Calculated properties

1. monoclinic InMnI3 (#12): r²SCAN+rVV10 (remark: doubtful) electron effective mass m* 2.39 m₀
2. PbGe3Te4 (Cm): GGA-PBEsol cell volume per atom 28.3 Å³ per atom
3. tetragonal SnGe3 (#115): LDA DOS near EF (about ±0.2 eV) 0.054 states/eV per atom
4. ZnInGaSe3Te (P1), -2.4% uniaxial strain along [100]: GGA-PBEsol mh* (harmonic average over directions) 0.217 m₀, E_strained − E_unstrained 1.579 meV per atom, uniaxial stress (+ tensile, − compressive) -0.743 GPa
5. triclinic Cu2HgSnSe2Te2 (#1), P1-ordered, unlike-pair fraction 50%: GGA-PBEsol E_form -0.13 eV/atom
6. cubic NaSrPbNbO6 (#216): MACE-MPA-0 (machine-learned potential) cell volume per atom 14.4 Å³ per atom
7. tetragonal Pt4NiHg (#123): LDA (remark: doubtful: differences from other cells or methods may come from unequal k-meshes, smearings or other settings) magnetocrystalline anisotropy per atom (positive favours an easy axis over an easy plane) -0.059 meV per atom, Ku -0.648 MJ/m³
8. Cr3Pd (Pm-3n): GGA-PBEsol cell volume per atom 12.1 Å³ per atom
9. hexagonal W3Se2Te4 (#187): N12-SX computed direct band gap 0.683 eV
10. cubic Ir7Ni (#225): SevenNet-0 (machine-learned potential) E_form 0.04 eV/atom
11. monoclinic C8H18N2Se4 (#12): SevenNet-0+D3(BJ) (machine-learned potential) (remark: doubtful: it relaxed to a cell whose proportions differ from the given one's by over 8%) cell volume per atom 10.9 Å³ per atom
12. tetragonal Sr2Ti2Sb2OF2 (#139): optB88-vdW cell volume per atom 20.0 Å³ per atom